Task: estimate the HSE12 result for a slab cut parallel to the (110) plane of Zn₂Ni₃La (around 12 Å in thickness, indices relative to the ordered structure's axes, outermost Ni exchanged for Co).
Answer: calculated band gap E_g 0.00 eV

Q: What does QSGW give for tetragonal Nb₂ZrCaO₈ (#119)?
A: The calculated band gap E_g is 6.18 eV.

Task: estimate the HSE06 result for a manganese substitutional on silver (MnAg) in rhombohedral InAgSe₂ (#166) (1 in every 7 substituted) (remark: doubtful: it includes the strain energy of another functional's geometry).
Answer: substitutional energy -1.52 eV

Task: estimate the LAK result for a sheet of HRhS2.
Answer: VBM depth below vacuum 5.83 eV

Task: estimate the TPSS result for orthorhombic W₃SeS (#63) (remark: doubtful: it includes the strain energy of another functional's geometry).
Answer: enthalpy of formation 0.06 eV atom⁻¹

Task: estimate the LDA result for monoclinic Cs₈S₂TeSe (#12) (remark: doubtful: it includes the strain energy of another functional's geometry).
Answer: mixing energy relative to Cs₄SSe and Cs₄STe in the R-3m structure 1.087 meV per atom

Task: estimate the r²SCAN result for a zinc substitutional on cadmium (ZnCd) in rhombohedral InCdSbSe (#160) (1 in every 7 substituted).
Answer: substitutional energy 0.18 eV

Q: What does SCAN+rVV10 give for orthorhombic Bi₄Pt₂Rb₃Cs (#38) (remark: doubtful: it includes the strain energy of another functional's geometry)?
A: The enthalpy of formation is -0.42 eV atom⁻¹.

Task: estimate the PBEsol result for a tin substitutional on iron (SnFe) in cubic TaFeBa₂O₆ (#225) (1 in every 4 substituted) (remark: not the ground state).
Answer: calculated E_gap (HOMO-LUMO) 0.000 eV

Task: estimate the HSE06 result for a slab cut parallel to the (010) plane of Cs₂Se (thickness ≈ 10 Å, Tl substituted for the outermost Cs).
Answer: electron affinity χ 2.01 eV

Task: estimate the HSE06 result for the (11-20) surface plane of rhombohedral ZnHf₂N (#166) (8.0 Å thick layer) (remark: doubtful: it includes the strain energy of another functional's geometry).
Answer: surface energy 2.13 J m⁻²

Q: What does HSE06 give for the (100) surface plane of tetragonal InAg₈ (#139) (13.0 Å thick layer) (remark: doubtful: it includes the strain energy of another functional's geometry)?
A: The surface energy is 0.89 J m⁻².

Task: estimate the r²SCAN result for the (101) surface plane of tetragonal Ga₂Mo₂Hf (#127) (10.6 Å thick layer).
Answer: density of states within about 0.2 eV of the Fermi energy 0.507 states/eV per atom

Q: What does r²SCAN give for a zirconium substitutional on aluminum (ZrAl) in cubic Al₂Pd (#225) (1 in every 16 substituted)?
A: The substitutional energy is 0.73 eV.

Task: estimate the r²SCAN result for Cd3Zn2S3Te2 (Cm) (remark: doubtful).
Answer: directionally averaged hole effective mass (harmonic mean) 0.311 m₀

Task: estimate the r²SCAN result for the (11-20) surface plane of hexagonal GaPdSc (#187) (6.5 Å thick layer).
Answer: calculated band gap E_g 0.00 eV